Computed values

WC gives Li4Sr in P63/mmc (+2.4% uniaxial strain along [0001]) a calculated band gap of 0.00 eV.
PBE0@PBE gives cubic Br6 P1 Tl3 in Fm$\bar{3}$m, cubic (external pressure of 0.5 GPa) a calculated band gap of 1.60 eV.
DFT (r2SCAN) predicts that berthierite (FeSb2S4) in Pnma (-0.8% uniaxial strain along [100]) (remark: doubtful) has a calculated band gap of 0.55 eV.
DFT-PBE gives monoclinic Al1 As8 Ga4 In3 in Pm, monoclinic (-1% biaxial strain parallel to (001)) a calculated band gap of 0.00 eV.
Experimentally, (In0.25Ga0.75)2O3 (alloy) has a band gap of 4.55 eV (PLD film). B3LYP predicts that InGa3O6 in Cm has a calculated band gap of 3.68 eV.
DFT (r2SCAN) predicts that CsRb in P4/mmm (+3% biaxial strain in the (100) plane, other dimensions held) has a calculated band gap of 0.00 eV.
DFT-PBEsol gives triclinic Al4 Co2 Cu1 Pt1 in P1, triclinic (-0.8% [001] uniaxial strain) a calculated band gap of 0.00 eV.
hybrid DFT (HSE06) gives Si2CGe in P-6m2 (at 1 GPa) a calculated band gap of 0.00 eV.